polar orthorhombic HfO₂ (Pca2₁, #29), (Mg_Hf + C_O) complex, charge +1, spin 1/2, on the O site with 3 Hf at a mean 2.10 Å, about C1 symmetry, nucleus: O with 4 Hf at 2.09 to 2.29 Å, 2.59 Å from the atom with the most spin by PBEsol on HSE06 geometries (remark: the electron may be partly the host's own) → isotropic ¹⁷O hyperfine constant A_iso -7.01 MHz, uniaxial hyperfine constant b of the oxygen-17 nucleus (A∥ = a + 2b) -3.44 MHz, CQ(¹⁷O) -1.22 MHz, ∫(ρ↑ − ρ↓) dV over the atom's Voronoi cell 0.027 electrons
monoclinic ZrO₂, Ag_Zr, charge -2, spin 1/2, about C1 symmetry, nucleus: O with 3 Zr at 2.15 to 2.23 Å and 1 Ag at 2.21 Å, 2.21 Å from the atom with the most spin by DD-PBE0 on HSE06 geometries → isotropic ¹⁷O hyperfine constant A_iso -49.5 MHz, uniaxial hyperfine constant b of the oxygen-17 nucleus (A∥ = a + 2b) -20.7 MHz, CQ(¹⁷O) -2.01 MHz, ∫(ρ↑ − ρ↓) dV over the atom's Voronoi cell 0.122 electrons
theta-Al₂O₃, (N_O + F_O) complex, charge +1, spin 1/2, on the O site with 3 Al at a mean 1.83 Å and the O site with 3 Al at a mean 1.79 Å, about C1 symmetry, nucleus: O with 3 Al at 1.76 to 1.90 Å, 2.62 Å from the atom with the most spin by r²SCAN on HSE06 geometries (remark: in a test radical the isotropic part was over 25% off the all-electron value) → isotropic ¹⁷O hyperfine constant A_iso -25.0 MHz, uniaxial hyperfine constant b of the oxygen-17 nucleus (A∥ = a + 2b) -11.1 MHz